rev-vdW-DF2 gives VPdPt2 in P4/mmm (remark: doubtful: it includes the strain energy of another functional's geometry) a ΔH_mix relative to VPt3 (Pm-3m) and VPd3 (Pm-3m) of -16.56 meV atom⁻¹.